First-principles data

* gas-phase abstraction Al(CH3CH(CH3)O)(CH3)2 + CH3 → Al(CH3CH(CH2)O)(CH3)2 + CH4: CCSD(T)//ωB97X-D3(BJ) heat of reaction ΔH at 298 K -6.3 kJ/mol
* gas-phase reaction MoF3 → MoF2 + F: r2SCAN-D4//PBE0-D3(BJ) ΔH_rxn at 298 K 530.9 kJ/mol
* the gas-phase reaction Al(dmap)Cl2 → Al(CH3NCH2CH(CH3)O)Cl2 + CH3, dmap: 1-dimethylamino-2-propoxide: r2SCAN-D4//PBE0-D3(BJ) (remark: not checked against measurements) ΔH_rxn at 298 K 286.1 kJ/mol
* gas-phase reaction Zr(NMe2)4 + H2S → Zr(NMe2)3(SH) + HNMe2: ωB97M-V//PBE0-D3(BJ) (remark: not checked against measurements) heat of reaction at 298 K (ΔH, negative if exothermic) -45.3 kJ/mol, ΔGr at 298 K and 1 bar -52 kJ/mol, ΔGr at 500 K and 1 bar -58 kJ/mol, ΔGr at 700 K and 1 bar -64 kJ/mol
* gas-phase reaction SnMe3(OEt) → SnMe3(OH) + C2H4: r2SCAN-D4//PBE0-D3(BJ) (remark: not checked against measurements) heat of reaction at 298 K (ΔH, negative if exothermic) 61.1 kJ/mol
* the gas-phase reaction Rh(acac)3 + NH3 → Rh(NH2)(acac)2 + Hacac, acac: acetylacetonato: PBE0-D3(BJ) (remark: not checked against measurements) heat of reaction at 298 K (ΔH, negative if exothermic) 139.0 kJ/mol, entropy of reaction at 298 K and 1 bar 75 J/(mol K)
* gas-phase reaction Fe(iPr-amd)2 + NH3 → Fe(NH2)(iPr-amd) + HiPr-amd, iPr-amd: N,N'-diisopropylacetamidinato: r2SCAN-D4//PBE0-D3(BJ) (remark: not checked against measurements) heat of reaction at 298 K (ΔH, negative if exothermic) 84.1 kJ/mol
* gas-phase reaction Si(CH3)3(OCH3) + Si(CH3)(OSiH3)3 → Si(CH3)4 + Si(OCH3)(OSiH3)3, second reactant: a molecular model of a methyl; surface modeled: a low-k organosilicate: ωB97M-V//ωB97X-D3(BJ) (remark: not checked against measurements) heat of reaction ΔH at 298 K -1.4 kJ/mol, molar Gibbs energy change on reaction at 100 °C and a pressure of 1 bar 0.2 kJ/mol, molar Gibbs energy change on reaction at 200 °C and a pressure of 1 bar 1.1 kJ/mol, molar Gibbs energy change on reaction at 300 °C and a pressure of 1 bar 2.2 kJ/mol, molar Gibbs energy change on reaction at 400 °C and a pressure of 1 bar 3.3 kJ/mol
* gas-phase addition pathway from MoO₂Cl₂ + Si₂H₆ to Mo(SiH₃O)₂Cl₂: r2SCAN-D4//ωB97X-D3(BJ) (remark: not checked against measurements) heat of reaction ΔH at 298 K -119.8 kJ/mol
* gas-phase reaction Nb(OiPr)5 + NH3 → Nb(NH2)(OiPr)4 + iPrOH: ωB97M(2)//PBE0-D3(BJ) (remark: not checked against measurements) heat of reaction at 298 K (ΔH, negative if exothermic) 53.9 kJ/mol
* gas-phase reaction ZrF₄ + CH₃OH → Zr(CH₃O)F₃ + HF: r2SCAN-D4//ωB97X-D3(BJ) (remark: the same calculation in ωB97M-V missed its lab check on transition metals' reaction enthalpies) heat of reaction ΔH at 298 K 32.4 kJ/mol
* metathesis reaction WF₆(g) + SiH₃N(CH₃)₂(g) → W(N(CH₃)₂)F₅(g) + SiH₃F(g): r2SCAN-D4//ωB97X-D3(BJ) (remark: not checked against measurements) heat of reaction ΔH at 298 K -58.9 kJ/mol
* the gas-phase reaction InH2(NHMe) → InH3 + HN=CH2: PBE0-D3(BJ) (remark: not checked against measurements) heat of reaction at 298 K (ΔH, negative if exothermic) 135.6 kJ/mol, entropy of reaction at 298 K and 1 bar 138 J/(mol K)
* gas-phase reaction SiH3(nBu) → SiH2 + butane: PBE0-D3(BJ) heat of reaction at 298 K (ΔH, negative if exothermic) 233.5 kJ/mol, entropy of reaction at 298 K and 1 bar 149 J/(mol K)
* gas-phase reaction BiH2(OtBu) → BiH2(OH) + Me2C=CH2: CCSD(T)//PBE0-D3(BJ) (remark: not checked against measurements) heat of reaction at 298 K (ΔH, negative if exothermic) 62.1 kJ/mol
* gas-phase reaction CH3CH2CH2CH3 → CH3CH2CH2 + CH3: r2SCAN-D4//PBE0-D3(BJ) (remark: not checked against measurements) ΔH_rxn at 298 K 336.7 kJ/mol